r2SCAN on r2SCAN+rVV10 geometries run on adsorbate-free Co(0001), surface Co atom (bonded to 9 Co, and to Cl and W of the adsorbate; 0.2 Å above the adsorbate-free surface's top heavy atom; one of 3 alike) beside intact adsorbed WCl5, coverage 1.19 per nm² finished: Bader charge of Co (ground state) = 0.10 e, Bader charge of Co (with the core hole, counting its charge) = 0.00 e, local spin moment of Co (ground state) = 1.74 μB, local spin moment of Co (with the core hole) = 0.42 μB, range of the initial-state Co 2p3/2 shifts over the like atoms (highest less lowest) = 0.06 eV